Calculated properties

Crystal, Space group, Functional, Result
YRh2B2C, "I4/mmm, #139", DFT-r2SCAN, electron-phonon coupling strength 0.39; Σλ_ν/λ for the three lowest phonon branches (ν = 1–3) 27 %; superconducting transition temperature 0.35 K; anisotropic Tc 0.63 K; Tc (McMillan) 0.41 K; Allen-Dynes superconducting critical temperature 0.42 K
antiperovskite Ti3InC, -, DFT-r2SCAN, electron-phonon coupling strength 0.29; Σλ_ν/λ for the three lowest phonon branches (ν = 1–3) 35 %; superconducting transition temperature 0.00 K; anisotropic Tc 0.00 K; Sommerfeld constant γ including the electron-phonon factor (1 + λ) 9.4 mJ/(K² mol of formula units); D(EF) including both spins 0.62 per eV per atom
LaPd5, "P6/mmm, #191", DFT-r2SCAN, electron-phonon coupling strength 0.70; Σλ_ν/λ for the three lowest phonon branches (ν = 1–3) 45 %; superconducting transition temperature 2.3 K; anisotropic Tc 3.0 K; Tc (McMillan) 2.5 K; Allen-Dynes superconducting critical temperature 2.6 K
BiSc3Te2, "I4/mmm, #139", DFT-r2SCAN, electron-phonon coupling strength 0.56; Σλ_ν/λ for the three lowest phonon branches (ν = 1–3) 28 %; superconducting transition temperature 1.5 K; anisotropic Tc 4.1 K; Tc (McMillan) 1.7 K; Allen-Dynes superconducting critical temperature 1.8 K
Ba4Nb3O10, "I4/mmm, #139", DFT-r2SCAN, electron-phonon coupling strength 0.23; Σλ_ν/λ for the three lowest phonon branches (ν = 1–3) 6 %; superconducting transition temperature 0.00 K; anisotropic Tc 0.00 K; Sommerfeld constant γ including the electron-phonon factor (1 + λ) 12 mJ/(K² mol of formula units); D(EF) including both spins 0.25 per eV per atom
NdRh3C, "Pm-3m, #221", DFT-r2SCAN, "electron-phonon coupling strength 0.22; Σλ_ν/λ for the three lowest phonon branches (ν = 1–3) 28 %; Tc (superconducting, no 4f moments) 0.00 K; anisotropic superconducting Tc neglecting 4f magnetic moments 0.00 K; Sommerfeld constant γ including the electron-phonon factor (1 + λ) 1.9 mJ/(K² mol of formula units); D(EF) including both spins 0.13 per eV per atom"
TbPdAl, "P-62m, #189", DFT-r2SCAN, "electron-phonon coupling strength 0.47; Σλ_ν/λ for the three lowest phonon branches (ν = 1–3) 24 %; Tc (superconducting, no 4f moments) 0.64 K; anisotropic superconducting Tc neglecting 4f magnetic moments 0.72 K; McMillan estimate of Tc with the 4f electrons treated as non-magnetic 0.74 K; Allen–Dynes Tc neglecting 4f magnetic moments 0.76 K"
Ti3CuO, "Cmcm, #63", DFT-r2SCAN, electron-phonon coupling strength 0.58; Σλ_ν/λ for the three lowest phonon branches (ν = 1–3) 38 %; superconducting transition temperature 2.3 K; anisotropic Tc 2.7 K; Tc (McMillan) 2.8 K; Allen-Dynes superconducting critical temperature 2.9 K
C15 NaAu2, -, DFT-r2SCAN, electron-phonon coupling strength 0.30; Σλ_ν/λ for the three lowest phonon branches (ν = 1–3) 41 %; superconducting transition temperature 0.00 K; anisotropic Tc 0.00 K; Sommerfeld constant γ including the electron-phonon factor (1 + λ) 2.2 mJ/(K² mol of formula units); D(EF) including both spins 0.24 per eV per atom
L12 TaRh3, -, DFT-r2SCAN, electron-phonon coupling strength 0.24; Σλ_ν/λ for the three lowest phonon branches (ν = 1–3) 16 %; superconducting transition temperature 0.00 K; anisotropic Tc 0.00 K; Sommerfeld constant γ including the electron-phonon factor (1 + λ) 5.4 mJ/(K² mol of formula units); D(EF) including both spins 0.46 per eV per atom
SrIn2, P63/mmc, DFT-r2SCAN, electron-phonon coupling strength 0.09; Σλ_ν/λ for the three lowest phonon branches (ν = 1–3) 24 %; superconducting transition temperature 0.00 K; anisotropic Tc 0.00 K; Sommerfeld constant γ including the electron-phonon factor (1 + λ) 0.74 mJ/(K² mol of formula units); D(EF) including both spins 0.10 per eV per atom
Ir3Cu, "R-3m, #166", PBEsol+SOC, electron-phonon coupling strength 0.32; Σλ_ν/λ for the three lowest phonon branches (ν = 1–3) 31 %; superconducting transition temperature 0.00 K; anisotropic Tc 0.00 K; Sommerfeld constant γ including the electron-phonon factor (1 + λ) 9.5 mJ/(K² mol of formula units); D(EF) including both spins 0.77 per eV per atom